Computed values

IrCo [R3m], Ru_Co (site 4 of 4), dopant: Ru, 25% / PBEsol (remark: not the ground state) / N(E) within ~0.4 eV of EF: 1.121 states/eV per atom / spin polarization ratio near the Fermi energy: -19.45 % / net μ_spin per cell: 4.766 μ_B / maximum spin magnetic moment on a single atom: 1.657 μ_B
Sr2Rh3PtGa4 [P-4m2] / r²SCAN+SOC / N(E) within ~0.4 eV of EF: 0.401 states/eV per atom
α′-CoFe / r²SCAN / N(E) within ~0.4 eV of EF: 0.431 states/eV per atom / spin polarization ratio near the Fermi energy: -40.63 % / maximum spin magnetic moment on a single atom: 3.096 μ_B [measured: ordered moment 2.9 μB (for Fe)]
Hf2TiNbSi8 [C222] / HSE06 / N(E) within ~0.4 eV of EF: 0.199 states/eV per atom
Mg4CuGa [C2/c], Cu_Ga[0], periodic cell with 24 atoms / PBEsol / N(E) within ~0.4 eV of EF: 0.381 states/eV per atom
YAu4Ag2 [I4/mmm] / vdW-DF / N(E) within ~0.4 eV of EF: 0.450 states/eV per atom
TaMo3Se6Te2 [P1], Mo_i[0], periodic cell with 24 atoms / SG4 (remark: doubtful: the cells may differ in a second way, such as a distortion that only some of them made, so their differences needn't come from the stated change) / N(E) within ~0.4 eV of EF: 0.297 states/eV per atom
Nb2MnPd [P4/mmm], Pt_Pd, 1 of 8 replaced / r²SCAN+rVV10 / N(E) within ~0.4 eV of EF: 0.701 states/eV per atom